Simulation summary

When the transition state for diffusion of O into the ferromagnetic Co(0001) surface (the most weakly bound atom of an adsorbed layer of 4.2 O atoms/nm² (2 per cell), with the others left on the surface, between its most stable site up to 2.15 Å deep and that 2.15 to 4.3 Å deep) is calculated with rev-vdW-DF2, the height of O above the clean surface's top atoms is -1.75 Å, the distance from O to the nearest Co is 1.75 Å, the distance from O to the nearest other O of the layer is 4.84 Å, the Bader charge of O is -0.95 e and the change in the slab's magnetic moment is -0.8 μB.